DFT results

## CoCu (112̄0) surface (R3̄m), 4.9 Å thick film
PBE results
vacuum work function: 3.79 eV

## ordered AlP₀.₅As₀.₅ (112̄0) surface (P3m1), 9.9 Å thick film
vdW-DF-C09 results
remark: doubtful: it includes the strain energy of another functional's geometry
surface formation energy: 0.98 J/m²

## LaRu₂P₂ (I4/mmm), selenium atom occupying a phosphorus lattice site (Se_P), 1-in-10 replacement
r2SCAN results
a: 4.030 Å
c: 11.06 Å
mean dopant–neighbour distance over the 4 closest atoms: 2.456 Å
volumetric strain based on volume per atom: 1.153 %

## diplatinum silicide (Pt₂Si) (I4/mmm), (100) surface plane, 11.9 Å thick film
PBE results
surface formation energy: 1.52 J/m²